DFT results

rhombohedral Fe₂Ni₃GeO₈ (R3m, No. 160) by r2SCAN+U -> magnetic moment 0.4 μB per atom
orthorhombic Ac₂HAsO₂ (Imm2, No. 44) by r2SCAN, harmonic -> minimum optical phonon frequency at q = 0 (r2SCAN, imaginary given as negative) 56 cm-1, highest optical phonon frequency at the Gamma point calculated with r2SCAN without LO/TO splitting 1900 cm-1, ω_min at cell-doubling q-points (r2SCAN, negative if imaginary) 16 cm-1, frequency of the leading phonon instability in r²SCAN (negative, 0 if no mode is unstable) 0 cm-1, maximum phonon frequency (r2SCAN) 2021 cm-1, average phonon frequency (r2SCAN) 311 cm-1
alpha-GeTe (R3m, No. 160) by LDA -> calculated band gap 0.4 eV [experimental value: optical gap = 0.5 eV]
Cs2CrTiCl6 (P21/c) by r2SCAN+U -> calculated band gap 1.1 eV
tetragonal PdNiLiF₆ (P4₂nm, No. 102) by r2SCAN -> magnetic moment 0.1 μB per atom
monoclinic Ni₂Fe₂SiP (P2₁/m, No. 11) by r2SCAN -> atomic volume 11 A^3/atom
double perovskite OsInSr₂O₆ by HSE06 -> calculated lowest direct bandgap 2.54 eV
Cs2Li2PbO4 (P-1) by r2SCAN -> atomic volume 20 A^3/atom